Computed values

crystal; system; method; remark; result
fragmentation of adsorbed Ta(CH3)I4 into TaI4 and CH3 adspecies on Al-terminated Al3Ta(110); -; r2SCAN+rVV10//rev-vdW-DF2; this method puts whole depositions too far uphill; reaction energy with each species adsorbed separately -0.80 eV
β-Si3N4(0001) with a mixed termination of 6.0 NH2 nm⁻² and 6.0 NH nm⁻²; "etch step (*N)2(*NH)Ti(NH2) + HF(g) + H2O(g) → (*N)2(*NH)TiF + H2O(g) + NH3(g) (HF replacing NH2, with H2O as the proton's relay; Ti in place of the reacting Si atom), simulation box with 1.50 nm² in-plane area"; HSE06-D3(BJ)//r2SCAN+rVV10; not checked against measurements; "pre-reaction coadsorption energy of the two molecules (negative values indicate binding) -1.27 eV; energy of reaction for infinitely separated reactants and products -1.25 eV; reaction energy from separated reactants to adsorbed products -2.00 eV; product desorption energy (total for both gas molecules) 0.75 eV"
zinc-blende gallium monophosphide; phosphorus–gallium divacancy (V_P–V_Ga), charge -3, spin 1/2, about Cs symmetry, nucleus: P with 4 Ga at 2.35 to 2.41 Å, 2.41 Å from the atom with the most spin; DD-PBE0 on HSE06 geometries; -; spin-up minus spin-down electron count in the atom's Voronoi cell 0.059 electrons
c-indium sesquioxide; substitutional Mo on the In site (Mo_In), In position of site symmetry C2, defect charge +3, electron-phonon scattering not included; PBEsol (partly with r2SCAN force constants) + T-matrix and Boltzmann transport; "the same calculation in r2SCAN missed its lab check on dopants that give free carriers; the defect's scattering is probably a little low"; "defect concentration for a 10% reduction in lattice thermal conductivity at 300 K 3.9e+19 per cm³; defect concentration for a 50% reduction in lattice thermal conductivity at 300 K 7.7e+20 per cm³"
Y–Xe pair (neutral atoms, isolated); positive sign corresponds to δ+ on Xe, lowest electronic state obtained; scalar-relativistic r2SCAN; -; "electric dipole moment at an internuclear distance of 1.4 Å 0.19 D; electric dipole moment at an internuclear distance of 1.5 Å -0.85 D; electric dipole moment at an internuclear distance of 1.6 Å -0.89 D; electric dipole moment at an internuclear distance of 1.8 Å -0.38 D; electric dipole moment at an internuclear distance of 2 Å 0.61 D; electric dipole moment at an internuclear distance of 2.2 Å 2.00 D"
bare TiN(100) surface; "reaction WF6 → WF6* (between the inhibitors) at a full inhibitor layer of aniline (bound by aniline → C6H6N* + ½ H2; 4.5 per nm²), less one molecule per cell,, 1.78 nm² of surface per supercell"; r2SCAN+rVV10; "not checked against measurements; the adsorbed precursor is ionized, so this holds only at about one per cell; the top may be a constrained point on the way into the layer"; Ea from the adsorbed state 0.21 eV
bare Pt(111) surface; "reaction SiMe3(NMe2) → C5H14NSi* + H* (by C-H scission; SiMe3(NMe2) = (dimethylamino)trimethylsilane), 10 Pa gas pressure, 1.07 nm² cell"; transition-state theory on optB88-vdW//r2SCAN+rVV10; "r2SCAN+rVV10 missed its lab check on sticking probabilities; its electronic state is in doubt"; "Arrhenius activation energy of the reaction from the adsorbed state at 250 °C 0.62 eV; log10[k(250 °C)/s⁻¹] for the adsorbed precursor state reacting 5.6; common logarithm of the rate coefficient for the reverse process (per second) at 250 °C 4.5; log10 of the reaction probability at 250 °C -1.1"
reaction Ru(CH2CHCHCH2)(CO)3(g) + 3 CH3OH(g) → Ru(s) + CH2CHCHCH2(g) + 6 HCHO(g); -; ωB97M(2) with measured sublimation enthalpies; the same calculation in ωB97M-V missed its lab check; reaction enthalpy at 298 K 5.20 eV